Simulation summary

optB88-vdW//rev-vdW-DF2 gives the reaction Rh(MeCp)* → Rh* + (MeCp)* on Rh(100) (remark: the same calculation in rev-vdW-DF2 missed its lab check; a ligand is bound by another atom than usual; an adsorbate's ring lies on the surface, and has nearly left its metal) a transition-state energy relative to the adsorbed reactant of 0.15 eV. r²SCAN+rVV10//rev-vdW-DF2 predicts that the reaction Ru(acac)2(CO)2* → Ru(acac)2(CO)* + CO* on Ru(10-15) precovered with 5.9 CO per nm² (1.69 nm² cell, acac: acetylacetonate) (remark: the same calculation in rev-vdW-DF2 missed its lab check on clean surfaces' barriers) has a transition-state energy relative to the adsorbed reactant of 0.01 eV.